Computed values

amorphous In-Ga-Zn oxide (In:Ga:Zn = 5:1:6), Zn atom (bonded to 5 O; 3.95 Å from the defect) at an O vacancy holding one H (charge -1; as H on metal; the missing O was bonded to 1 In, 1 Ga and 2 Zn; nearest metals Ga at 1.5 Å, Zn at 1.9 Å, In at 2.0 Å, Zn at 2.7 Å and Zn at 2.8 Å) | r²SCAN (remark: not checked against measurements; a learned potential made the glass; it may ionize in a larger cell; metals trap two of the electrons, and in HSE06 such forms are almost never as stable as charge +1; without the cell's charged background, about 0.2 eV higher per unit of positive charge; with the core hole its sign may differ) | initial-state Zn 1s core-level binding energy shift relative to the Zn average in the defect-free film 0.25 eV | defect-induced initial-state shift in the Zn 1s binding energy of the same atom -0.05 eV
monoclinic (P21/c) HfO2 with Mg on 6.25% of the cation sites and W on 6.25% of the cation sites, stress-free, one quasi-random Hf28Mg2W2O64 cell | HSE06 on r²SCAN+rVV10 geometries (remark: not checked against measurements) | offset of the highest occupied level from that of the polar Pca2_1 phase, aligned at the anions 0.02 eV | lowest unoccupied level relative to that of the polar Pca21 phase, aligned at the anions -0.09 eV
reaction Ir(acac)(CO)₂* → Ir(acac)(CO)* + CO* on Ir(111) precovered with 5.6 NH per nm², 1.61 nm² cell, acac: acetylacetonate | rev-vdW-DF2 (remark: this method missed its lab check on clean surfaces' barriers; the layer has a lower arrangement that the search missed; the search may have missed a lower arrangement of the layer) | activation barrier relative to the adsorbed reactant 0.77 eV | saddle-point energy with respect to the gaseous reactant -1.62 eV | coverage-induced shift of the transition-state energy from its clean-surface value, both relative to the gas phase 0.95 eV
gaseous IrH2F4 | ωB97M-V//ωB97X-D3(BJ) (remark: a species has a lower, rearranged form) | ground-state multiplicity 2
single Ta adatom at a close-packed step on the V(110) surface | transition-state theory on r²SCAN+rVV10 with PBEsol's prefactor (remark: this method missed its lab check on barriers; the adatom is metastable, as it's lower once it enters or rearranges the surface; the prefactor is assumed, and may be tenfold off) | interlayer mass-transport rate per path, exchange mechanism, downward, at 25 °C 1.4e+08 s⁻¹ | interlayer mass-transport rate per path, exchange mechanism, downward, at 100 °C 9.1e+08 s⁻¹ | interlayer mass-transport rate per path, exchange mechanism, downward, at 250 °C 7.5e+09 s⁻¹ | interlayer mass-transport rate per path, exchange mechanism, downward, at 400 °C 2.4e+10 s⁻¹
AlN in the flat-layer P6_3/mmc-type hexagonal structure (planarity imposed), with Zn on 4.17% and Ge on 4.17% of cation sites, fully relaxed, single Al₄₄Zn₂Ge₂N₄₈ SQS | r²SCAN+rVV10 (remark: not checked against measurements) | a 3.292 Å | lattice constant c 4.177 Å
a shorted capacitor of polar (Pca21) Hf0.5Zr0.5O2 (111) between Ir(111) electrodes, 6 cation planes thick, ordered alloy, fcc Ir strained to fit the film, abrupt single-domain model, polarization counted from cubic fluorite, with 1/2 O added for each outermost cation at its top interface, polarized toward the top interface, planes counted from the interface that the polarization points away from | r²SCAN+rVV10 (remark: not checked against measurements) | out-of-plane polar cation–anion displacement in cation layer 1 0.15 Å | out-of-plane polar cation–anion displacement in cation layer 2 0.20 Å | out-of-plane polar cation–anion displacement in cation layer 3 0.19 Å | out-of-plane polar cation–anion displacement in cation layer 4 0.19 Å | out-of-plane polar cation–anion displacement in cation layer 5 0.19 Å | out-of-plane polar cation–anion displacement in cation layer 6 0.21 Å
Al₃Pt₂ (P3̄m1), freestanding nanowire (growth direction [21̄1̄0], diameter 1.18 nm), 29-atom Al₁₇Pt₁₂ repeat unit | RPBE on rescaled r²SCAN geometries (remark: this method missed its lab check on elements' work functions; partly reconstructed from the ideal cut) | electron work function 4.14 eV
alpha-gallium(III) oxide, substitutional copper impurity at the gallium site, charge state 0, 2 unpaired spins, defect concentration 1e20 cm⁻³ | PBEsol (partly with r²SCAN force constants) + T-matrix and Boltzmann transport (remark: the same calculation in r2SCAN missed its lab check; leaves out scattering by the defect's spin or reorientation) | κL (⊥ c, 300 K) 14.8 W/m-K | lattice thermal conductivity along the c axis at 300 K 15.4 W/m-K
MFM capacitor at 0 V (ferroelectric: tetragonal P4mm PbTiO₃ (001), both electrodes: Au (001)), 17 cation planes thick, PbO-terminated, fcc Au electrodes strained to the film, abrupt single-domain model | r²SCAN+rVV10 (remark: the same calculation in HSE06 missed its lab check; the electrode is strained by up to 5.7%) | electron barrier Φe at the interface with negative bound polarization charge 1.53 eV | electron SBH at the interface on the head side of the polarization vector 0.42 eV | hole barrier height for polarization directed away from the interface 0.44 eV | hole Schottky barrier height with polarization pointing toward the interface 1.56 eV
amorphous indium gallium oxide with an atomic In:Ga ratio of 1:5, In atom (neighbours O at 2.11, 2.14, 2.14, 2.16, 2.17 and 2.35 Å; nearest metal Ga at 3.10 Å), sample 4, generated by quenching, no defect introduced | r²SCAN ΔSCF (remark: not checked against measurements; a learned potential made the glass) | In 3d core-level shift (CLS) from the mean In binding energy in the pristine film -0.51 eV
amorphous indium zinc oxide with an atomic In:Zn ratio of 2:1, O atom (bonded to 3 In and 1 Zn; 2.69 Å from the defect) at interstitial H (charge -1; as H on metal; nearest metals Zn at 1.6 Å, Zn at 2.4 Å, In at 2.7 Å, In at 3.3 Å and In at 3.4 Å) | r²SCAN (remark: such values missed their lab check; a learned potential made the glass; usually not the lowest form at this charge) | C_Q (e²qQ/h) of ¹⁷O -1.70 MHz | electric field gradient asymmetry parameter 0.07
Cu₂O(111) (clean surface), C atom (bonded to H, N and C; one of 2 alike) of intact adsorbed pyridine, adsorbate coverage of 0.81 per nm² | r²SCAN ΔSCF on r²SCAN+rVV10 geometries (remark: not checked against measurements; another termination may be more stable; the surface is metastable, as it has a lower form; includes a rearrangement of the slab) | initial-state part of the C 1s shift (relative to C bonded to H, N and C in gaseous pyridine) 1.79 eV
the reaction Ta((CH3)3CN)(N(CH3)2)3* → Ta(N(CH3)2)3* + (CH3)3CN* on N-terminated ε-TaN(10-11) | rev-vdW-DF2 (remark: a much lower path may exist) | r(Ta···N) of the scissile bond in the transition structure 2.70 Å | imaginary frequency of the transition state (magnitude, rigid slab) 69 cm-1 | net charge on the adsorbate at the saddle point (Bader partitioning) -0.21 e | change in forward activation energy on including zero-point energy -0.06 eV
ZnTe (F-43m) with Br on 6.25% of the Te sites (1.1×10²¹ cm⁻³), periodic array of neutral dopants, at the undoped r2SCAN+rVV10 lattice, no spin-orbit coupling | r²SCAN (remark: not checked against measurements) | ratio of free-electron concentration to dopant concentration 1
germanium, substitutional carbon atom paired with a substitutional indium atom, at the measured lattice, charge -1, C3v symmetry, local vibrational mode: the highest of 2, 2-fold degenerate | GGA-PBEsol | vibrational wavenumber in the harmonic approximation using a cell with 64 sites and a single k point 527 cm-1